Simulation summary

We ran HSE on Zn2GaO2N (R3m) and found that its calculated direct gap E_g^dir is 2.40 eV, its calculated E_g (with SOC) is 2.39 eV, its density is 5.82 g cm⁻³ and its energy above the convex hull of competing phases is 7 meV atom⁻¹.
We ran r²SCAN+U on NiMnO3 (R3c) and found that its bulk modulus B is 213 GPa.